Calculations on PdSi12As6 [R-3, #148] (temperature: 300) with Boltzmann equation in r2SCAN yield a Tr(κ_L)/3 at 300 K from DFT (r2SCAN) and the Boltzmann transport equation of 2.47 W m-1 K-1, a r2SCAN phonon thermal conductivity κ_ph in the direction of poorest heat conduction at 300 K of 0.38 W m-1 K-1, a lattice thermal conductivity anisotropy κ_max/κ_min at 300 K (r2SCAN) of 9.2, a mode-averaged phonon linewidth normalized by frequency at 300 K with the r2SCAN meta-GGA of 3.7 % and a wave-like tunneling fraction of the lattice thermal conductivity at 300 K from the Boltzmann transport equation with r2SCAN of 15.44 %.